Calculations on a neutral barium monovacancy (V_Ba) (13-fold site) in Ba2SrMg (P4mm) (32-atom supercell) with rVV10 yield a near-Fermi-level density of states (DOS, window half-width ≈ 0.4 eV) of 1.418 states/eV per atom.
With HISS, we obtain for Ca3Ag2Al7 (R-3m) a near-Fermi-level density of states (DOS, window half-width ≈ 0.4 eV) of 0.308 states/eV per atom.
Calculations on a substitutional antimony impurity at the tin site (Sb_Sn) in Zr3Ti3Sn2Si (P-62m) (25% Sb substitution) with r2SCAN yield a near-Fermi-level density of states (DOS, window half-width ≈ 0.4 eV) of 0.505 states/eV per atom.
With vdW-DF3-opt2, we obtain for orthorhombic SrCuO2 a near-Fermi-level density of states (DOS, window half-width ≈ 0.4 eV) of 0.179 states/eV per atom.
With r2SCAN+SOC, we obtain for Si substituting for Ga in Ca2Mg3Ga (R-3m) (12.5% Si) a near-Fermi-level density of states (DOS, window half-width ≈ 0.4 eV) of 0.573 states/eV per atom.
Calculations on a neutral Y vacancy in Mg3Y (Pm-3m) (32-atom cell) with LAK (remark: doubtful) yield a near-Fermi-level density of states (DOS, window half-width ≈ 0.4 eV) of 0.673 states/eV per atom.
With PBEsol, we obtain for P substituting for N in Hf2ZrAgN (P2/m) (1 in 6) a near-Fermi-level density of states (DOS, window half-width ≈ 0.4 eV) of 0.632 states/eV per atom.
With HISS, we obtain for V3Cr (P4/mmm) a near-Fermi-level density of states (DOS, window half-width ≈ 0.4 eV) of 0.849 states/eV per atom.
With HSE06, we obtain for Ru6Al4SiGe (C2/m) a near-Fermi-level density of states (DOS, window half-width ≈ 0.4 eV) of 0.374 states/eV per atom.
With MS-B86bl, we obtain for a substitutional zinc impurity at the iron site (Zn_Fe) (site 2 of 3) in Fe5CoNi4 (P4/mmm) (10% Zn substitution) a near-Fermi-level density of states (DOS, window half-width ≈ 0.4 eV) of 0.647 states/eV per atom, a spin polarization P close to the Fermi level of -46.39 %, a net magnetic moment of the simulation cell (spin only) of 32.59 μB and a maximum site-projected spin moment of 2.752 μB.
Calculations on Mn6GaGe (P-6m2) with r2SCAN yield a near-Fermi-level density of states (DOS, window half-width ≈ 0.4 eV) of 0.739 states/eV per atom, a spin polarization P close to the Fermi level of -42.65 % and a maximum site-projected spin moment of 3.635 μB.
With r2SCAN, we obtain for a substitutional arsenic impurity at the platinum site (As_Pt) in fct CoPt (site fraction 1/16) a near-Fermi-level density of states (DOS, window half-width ≈ 0.4 eV) of 0.777 states/eV per atom, a spin polarization P close to the Fermi level of -65.08 %, a net magnetic moment of the simulation cell (spin only) of 38.37 μB and a maximum site-projected spin moment of 2.186 μB.